Calculated properties

[r2SCAN+rVV10] Zr2MoHfSe8 [C2/m, monoclinic]: formation energy from the elements = -1.23 eV/atom
[LDA] NbTi3Zr2N6 [P3m1, trigonal], tin substitutional on zirconium (site 1 of 2), 1 in 8 (remark: doubtful: it includes the strain energy of another functional's geometry): substitution energy = 6.80 eV
[PBEsol] TaMoB [Cmcm]: incompressibility = 290 GPa
[PET-OMat-S (machine-learned potential)] Zn3CdSe2Te2 [Amm2, orthorhombic], antimony substitutional on tellurium (next to 2 Cd and 2 Zn), 1 in 8: substitution energy = 1.45 eV
[r2SCAN+rVV10] Al2Cu2Co (110) [I4mm, tetragonal], 4.2 Å film: density of states N(E) averaged over approximately E_F ± 0.2 eV = 0.344 states/eV per atom, spin polarization around the Fermi energy = -1.53 %, maximum spin magnetic moment on a single atom = 1.683 μB
[r2SCAN+D3(BJ)-ATM] Zr5CN4 [Immm, orthorhombic]: formation energy from the elements = -1.85 eV/atom
[r2SCAN] Nb2Pt2Se3STe4, sheet (remark: doubtful): work function = 4.50 eV
[BEEF-vdW] Ti3RuPd4 [P4/mmm]: density of states N(E) averaged over approximately E_F ± 0.2 eV = 0.571 states/eV per atom
[SevenNet-l3i5 (machine-learned potential)] Sr6Sn2O [P-3m1]: single-crystal elastic constant C44 = 1.61 GPa, Poisson's ratio (Hill) = 0.384, longitudinal sound velocity v_l (polycrystalline) = 2.644 km s⁻¹, polycrystalline shear wave velocity = 1.149 km s⁻¹, θ_D from the mean sound velocity = 121.3 K
[TASK] PtNa2S2 (100) [Cmc21, orthorhombic], 5.3 Å film: theoretical bandgap = 0.00 eV
[r2SCAN+rVV10+SOC] SrPtAs [I41md]: density of states N(E) averaged over approximately E_F ± 0.2 eV = 0.389 states/eV per atom
[PBEsol] CuV5 [C2/m, monoclinic]: density of states N(E) averaged over approximately E_F ± 0.4 eV = 1.191 states/eV per atom
[HSE06] LaIrGe2 [Cmcm], (001) surface, 4.4 Å film (remark: doubtful: it includes the strain energy of another functional's geometry): E_surf = 1.14 J m⁻²
[PBEsol] SrY2F8 [C2]: theoretical largest E_g near the Fermi energy = 6.696 eV, theoretical gap between the highest occupied and lowest unoccupied levels = 6.696 eV
[HSE06] Ni3PdTiZrHfAs4 [P1, triclinic], neutral vacant nickel site (4-fold site), 33-atom cell: theoretical gap between the highest occupied and lowest unoccupied levels = 0.000 eV
[PBEsol] cobalt distannide (CoSn2) [I4/mcm, tetragonal], tantalum substitutional on tin, 1 in 16: density of states N(E) averaged over approximately E_F ± 0.4 eV = 0.555 states/eV per atom
[r2SCAN+rVV10] spinel GeCu2O4 [I41/amd], Se substituting for Cu, 1 in 8 (remark: not the ground state): net spin magnetisation per cell = 7 μB, maximum spin magnetic moment on a single atom = 0.695 μB
[r2SCAN] GaInB2N4 [I-42m, tetragonal]: theoretical largest E_g near the Fermi energy = 2.367 eV, theoretical gap between the highest occupied and lowest unoccupied levels = 2.367 eV
[r2SCAN] Cu2K3O4 [Cmcm, orthorhombic], neutral vacant potassium site (6-fold site), 36-atom cell: net spin magnetisation per cell = 2.999 μB, maximum spin magnetic moment on a single atom = 0.586 μB
[LDA] CoCsC4O4 [I-4, tetragonal], nitrogen substitutional on oxygen, 1 in 16: net spin magnetisation per cell = 1 μB, maximum spin magnetic moment on a single atom = 0.773 μB
[SOGGA] Fe4YAs2 [P42/mnm, tetragonal], germanium substitutional on arsenic, 1 in 8 (remark: doubtful): net spin magnetisation per cell = 35.3 μB
[r2SCAN] Cu2Ti3O (001) [P4132, cubic], 5.0 Å film: density of states N(E) averaged over approximately E_F ± 0.2 eV = 0.919 states/eV per atom
[PBEsol] BiRh6Mg5 [C2/m, monoclinic], neutral vacant magnesium site (site 2 of 3), 36-atom cell: density of states N(E) averaged over approximately E_F ± 0.4 eV = 0.515 states/eV per atom
[SevenNet-0 (machine-learned potential)] MgSc2Al9 [P4/mmm], Hf substituting for Sc, 1 in 8: substitution energy = 0.08 eV